Computed values

SnSrSeS in Cm; DFT (PBEsol) (remark: doubtful: the cell and its end members may not have kept one structure); mixing energy relative to SrSnS₂ and SrSnSe₂ in the Cm structure: 7.222 meV per atom